First-principles data

1. F3 Li1 Mg1 [#161]: DFT (r2SCAN) G 50 GPa, Young's modulus (Y) 125 GPa
2. Ca3Cu2P2S [P63/mmc]: r2SCAN+rVV10 total magnetic moment per atom 0.00 μ_B/atom
3. Ca1 La2 Pt2 [#65]: r2SCAN+rVV10 total magnetic moment per atom 0.00 μ_B/atom
4. Ca3 Cl3 P1 [#221]: r2SCAN+rVV10 shallow-donor binding energy in the hydrogenic effective-mass approximation 120.29 meV, donor Bohr radius 6.9 Å, static permittivity εs in the screened Coulomb potential of a point charge 9.1
5. PtS6Cl2 [P21/c], (100) surface: band alignment in G0W0 (on r2SCAN's bands) ionisation energy of the most stable surface (G₀W₀) 7.62 eV, G0W0 electron affinity 4.42 eV
6. Ni1 Th1(101) surface [#62], no spin: DFT-PBE E_surf 1.28 J/m²
7. Ge1 S3 Sn1 [#14], S-site P: r2SCAN+rVV10, against HSE06's band edges depth ΔE of the deepest defect level from the closer of Ec and Ev 0.36 eV, donor energy level below the bottom of the conduction band 2.17 eV, acceptor ionization energy of the dopant 0.36 eV
8. Au1 La3 Mg3 Ni2 [#189], compare: mixture: RPBE RPBE equilibrium volume 24.25 Å3/atom, energy of formation E_f at the RPBE level -0.406 eV atom⁻¹
9. Ca1 H1 O4 V1 [#1]: DFT (r2SCAN) cell volume per atom 12.1 Å3/atom
10. Ca3 Cu2 Mg5 P6 [#156]: r2SCAN+rVV10 cell volume per atom 19.4 Å3/atom
11. Si: the Si(001) surface with 2 C and 1 O added, structure dfe5b7: our DFT code (PBEsol) E − E_initial -0.57 eV
12. In1 Ni6 Sb1 [#139]: DFT (r2SCAN) ρ_calc 9.69 g cm⁻³, E_compound − E_competing phases 45 meV/atom, cohesive energy of the solid 4.18 eV atom⁻¹, electronic density of states at the Fermi level N(EF) 0.60 per eV per atom
13. Hf2 Te4 Tl1 [#164]: r2SCAN+rVV10 cell volume per atom 30.4 Å3/atom
14. Mg2 O3 Zn1 [#139]: DFT (r2SCAN) cell volume per atom 9.4 Å3/atom
15. SnS:Ag ([Ag] = 10^15 cm⁻³, growth temperature 500 °C, anion share 1): HSE (33% exact exchange) with charged-cell correction acceptor ionization energy 0.00141 eV
16. Sr3BeO3Te [P63/mmc]: DFT (r2SCAN) cell volume per atom 22.3 Å3/atom
17. Al2 Ba1 Li1 Pt2(011̄1) surface [#164]: r2SCAN+rVV10 E_surf 1.02 J/m²
18. CrB-type YSi: DFT (r2SCAN) ρ_calc 4.47 g cm⁻³, cohesive energy of the solid 5.30 eV atom⁻¹, electronic density of states at the Fermi level N(EF) 0.472 per eV per atom; vs observed: density 4.54 g/cm³ (BCr type)
19. B3 Bi1 O6 [#148]: DFT (r2SCAN) ρ_calc 4.77 g cm⁻³, E_compound − E_competing phases 50 meV/atom, cohesive energy of the solid 6.05 eV atom⁻¹; vs observed: B3 Bi1 O6 (C2): density 4.9 g/cm³
20. NaBaMgCu [P4/nmm]: DFT-PBEsol cell volume per atom 30.2 Å3/atom
21. Au2 Ga2 In1 Sn1 [#160]: r2SCAN+rVV10 ρ_calc 9.97 g cm⁻³, cohesive energy of the solid 3.48 eV atom⁻¹, electronic density of states at the Fermi level N(EF) 0.33 per eV per atom
22. LiPd2Bi [Fm-3m]: DFT (r2SCAN) ρ_calc 10.38 g cm⁻³, E_compound − E_competing phases -1 meV/atom, cohesive energy of the solid 3.44 eV atom⁻¹, electronic density of states at the Fermi level N(EF) 0.41 per eV per atom
23. GaSe, doped with 10^16.2 cm⁻³ Zn, grown at 900 °C with anion share 0.7: our DFT code (r2SCAN) log10 p (cm^-3) 16.01, base-10 logarithm of the compensating charge per cubic centimeter 14.76, log10 of the solid solubility limit in atoms/cm³ 18.84, supersaturation in energy terms -0.816 eV
24. Cs1 Hf2 Te2 Ti1 [#123]: r2SCAN+rVV10 total magnetic moment per atom 0.00 μ_B/atom
25. ThCuSi [P63/mmc], (10-12) surface: DFT (r2SCAN) E_vac − EF 3.45 eV
26. Lu1 Ru2 Ta7 [#123], no spin: DFT (r2SCAN) cell volume per atom 17.6 Å3/atom
27. K1 Pt2 [#191]: DFT-PBE ρ_calc 8.62 g cm⁻³, cohesive energy of the solid 3.88 eV atom⁻¹, electronic density of states at the Fermi level N(EF) 1.35 per eV per atom
28. strained Al₄₈N₄₈:C with ε = +1%: VASP (PBEsol, Makov-Payne) (+/−) level depth 1.04 eV, effective correlation energy U 0.0596 eV
29. Ga1 S1 [#160]: HSE06+D3 ΔEf -0.77 eV atom⁻¹; vs observed: Ga1 S1 (P63/mmc): formation enthalpy -50 kcal/mol (298 K)
30. MgAs2O6 [C2/c]: DFT-PBEsol total magnetic moment per atom 0.00 μ_B/atom
31. Cu2 Zr1 [#139]: DFT (r2SCAN) ρ_calc 7.93 g cm⁻³, cohesive energy of the solid 4.61 eV atom⁻¹, electronic density of states at the Fermi level N(EF) 0.37 per eV per atom
32. F6 Ni1 Pb2 [#139]: r2SCAN+U cell volume per atom 13.6 Å3/atom